{"compound": "wurtzite AlN(0001) film sandwiched between two W(110) electrodes under short-circuit boundary conditions", "system": "8 cation planes thick, bcc W strained to fit the film, abrupt single-domain model, polarized from bottom to top, with one N moved from the film's outermost layer into the electrode at the top interface, one per 42 Å², neutral cell", "method": "r²SCAN+rVV10", "remark": "not checked against measurements", "energy with that N displaced into the electrode, relative to leaving it in place [eV]": 3.47, "number of electrons donated by the defect to the bottom electrode's own atoms (Bader analysis)": 0.01, "defect-to-top-electrode electron transfer (Bader, electrode atoms only)": -0.44, "Bader charge of the moved N [e]": -1.45, "depth of the moved N past the electrode's first metal plane [Å]": 0.97}
{"compound": "zero-bias junction of w-AlN(0001) with O-terminated IrO₂(101) on both sides", "system": "8 cation planes thick, rutile IrO2 strained to fit the film, single domain, polarized from bottom to top, with one N moved from the film's outermost layer into the electrode at the top interface, one per 50 Å², neutral cell", "method": "PBEsol on r²SCAN+rVV10 geometries", "remark": "not checked against measurements; an electrode reconstructed; the vacancy moved or changed its form; the defect is spread over several sites", "energy with that N displaced into the electrode, relative to leaving it in place [eV]": -0.66}